DFT (LDA) run on BiInSb2Te6 in R3m, P = 2 GPa finished: Fermi-level density of states = 0.035 states/eV per atom
DFT (LDA) run on Si2GeC in P63mc, (0001) in-plane biaxial strain of +4.5% finished: Fermi-level density of states = 0.167 states/eV per atom, total energy per atom referenced to zero strain = 39.42 meV per atom, average in-plane stress (tensile positive) = 9.227 GPa
DFT-PBE run on B1 YSe finished: Fermi-level density of states = 0.539 states/eV per atom, avg. Fermi velocity v_F = 7.912 10⁵ m/s
rSCAN run on C11b MoSi2 finished: Fermi-level density of states = 0.072 states/eV per atom
DFT (r2SCAN) run on BaMnPbAs in Imm2 finished: Fermi-level density of states = 0.373 states/eV per atom, largest single-site spin moment (m_max) = 3.973 μ_B
DFT (r2SCAN) run on GeBiGaSe4 in I-4m2 finished: Fermi-level density of states = 0.219 states/eV per atom
PBE+D3(BJ) run on CdGeS2 in I4/mcm, under uniaxial strain of +0.75% in the [001] direction finished: Fermi-level density of states = 0.362 states/eV per atom, total energy per atom referenced to zero strain = 0.451 meV per atom, longitudinal stress in uniaxial tension (+) or compression (−) = 0.774 GPa
GFN1-xTB (tight binding) run on Ge3C in R3m, P = 12 GPa finished: Fermi-level density of states = 0.123 states/eV per atom
DFT-PBEsol run on Ba2TiNbO6 in P-3m1 (remark: doubtful) finished: Fermi-level density of states = 0.081 states/eV per atom
WC run on MnS in P63/mmc, P = 6 GPa finished: Fermi-level density of states = 0.110 states/eV per atom, largest single-site spin moment (m_max) = 3.355 μ_B; vs observed: MnS (α, Fm-3m) at ambient pressure: ordered moment = 5 μB (for Mn, 4.2 K)
DFT (LDA) run on ordered AuGaS0.5Se1.5 in P3m1 (remark: doubtful) finished: Fermi-level density of states = 0.179 states/eV per atom
revPBE+D3(BJ) run on CdCu3O4 in Pm, P = 5 GPa finished: Fermi-level density of states = 0.516 states/eV per atom
WC run on FeCo2Ni3 in C2/m finished: Fermi-level density of states = 1.049 states/eV per atom, spin polarization around the Fermi energy = -71.23 %, largest single-site spin moment (m_max) = 2.647 μ_B
DFT-PBE run on Zn2AsI in P-6m2, at 0.5 GPa finished: Fermi-level density of states = 0.200 states/eV per atom, avg. Fermi velocity v_F = 5.455 10⁵ m/s
DFT (r2SCAN) run on Ga6BSi2 in P-62m (remark: doubtful) finished: Fermi-level density of states = 0.389 states/eV per atom
DFT (r2SCAN) run on BaZrSi2 in Amm2 finished: Fermi-level density of states = 0.589 states/eV per atom, avg. Fermi velocity v_F = 3.390 10⁵ m/s